First-principles data

PBEsol+D3(BJ) predicts that Ba2BeN2 (I4/mmm) (+0.75% uniaxial strain along [100]) has a volume per atom of 19.2 Å³/atom.
LDA predicts that Zr4AlC2Sb (P-6m2, #187) (remark: doubtful: it includes the strain energy of another functional's geometry) has an E_form of -0.82 eV per atom.
r2SCAN gives LaGa2Si2 (P-3m1, #164) a phonon-induced electrical resistivity parallel to the basal plane at room temperature of 29.67 μΩ·cm, a c-axis resistivity due to electron-phonon scattering at room temperature of 91.26 μΩ·cm, an electron-phonon coupling constant λ of 0.558 and a 300 K electron mean free path of 5.404 nm.
MS2 gives NiCuAs2 (P-3m1) a density of states within about 0.2 eV of the Fermi energy of 0.350 states/eV per atom and an avg. Fermi velocity v_F of 7.067 10⁵ m/s.
PET-OMAD-S (machine-learned potential) predicts that In3Al2P4Sb (R3m, #160) ((0001) biaxial strain, ε = +3%) has a volume per atom of 25.9 Å³/atom.
PBEsol gives MgLa2Zn (P4/mmm) a room-temperature resistivity of 49.0 μΩ·cm.
PBEsol predicts that ordered AlAs0.5P0.5 (C222, #21) has a conduction-band effective mass of 0.31 m0.
HSE06 gives Ti4Al (I4/m, #87) a density of states within about 0.2 eV of the Fermi energy of 0.872 states/eV per atom.
TASK gives BaAgSiGe2 (I4mm) a density of states within about 0.2 eV of the Fermi energy of 0.196 states/eV per atom.
r2SCAN gives K2SeSO8 (P1, #1) a ρ_calc of 2.717 g/cc, a mean nearest-neighbour (NN) spacing of 1.713 angstrom, a cell parameter a of 5.177 angstrom, a unit cell dimension c of 7.068 angstrom, an average distance from S to its 3 nearest neighbors of 1.447 angstrom and an average distance from Se to its 3 nearest neighbors of 1.615 angstrom.
r2SCAN predicts that Ag2Ga2SSe3 (C2) (+1.6% biaxial strain in the (001) plane) has a volume per atom of 24.2 Å³/atom.
r²SCAN+SOC gives MoPt3 (Pmmn, #59) ((100) biaxial strain, ε = +1.6%) a calculated energy band gap of 0.00 eV.
rVV10 predicts that TlGaSSe (C2/m, #12) (uniaxial [100] strain of -3%) (remark: doubtful: the gap is so narrow that the bands may be crossed or inverted) has a calculated smallest valence-to-conduction band gap at the same k-point of 0.492 eV.
HSE06 gives VRuCuZn (F-43m) a density of states within about 0.2 eV of the Fermi energy of 0.299 states/eV per atom, a DOS spin polarization near E_F of 7.79 % and a largest local magnetic moment (spin contribution) of 1.825 μB.
r²SCAN+rVV10 predicts that GaNbO4 (I-4, #82) has an E_form of -2.42 eV per atom.
HSE06 gives CaAgCuSi2 (I-4m2, #119) (1.5 GPa) a density of states within about 0.2 eV of the Fermi energy of 0.246 states/eV per atom.
AM05 predicts that PtAu2 (C2/m, #12) (uniaxial [100] strain of +1.2%) has a density of states within about 0.2 eV of the Fermi energy of 0.511 states/eV per atom.
GW (G0W0@r²SCAN) gives ZnGa2SiN4 (I-42m, #121) (fixed ZnIn2SiN4 cell) a calculated energy band gap of 2.70 eV.
r2SCAN predicts that NaGaGeSe4 (I-4, #82) has a calculated energy band gap of 2.41 eV.
PBEsol predicts that CdZnGa4O8 (R3m) has a bulk modulus B_0 of 176 GPa.
r²SCAN+SOC gives Au2AgIn2Sn (P-4m2, #115) an E_form of -0.17 eV per atom.
HSE06 gives La2NiTe (R-3m, #166) (remark: without LO-TO splitting) a highest Γ-point phonon frequency of 141 1/cm.
PET-OMAD-S (machine-learned potential) gives AgCu2AsTe4 (I-42m, #121) ((001) biaxial strain, ε = +1.6%) a strain energy E_s of 2.124 meV atom⁻¹ and an average of the two in-plane principal stresses (tension taken as positive) of 0.787 GPa.
PET-OMAD-S (machine-learned potential) predicts that chalcopyrite ZnSiSb2 has a volume per atom of 27.1 Å³/atom.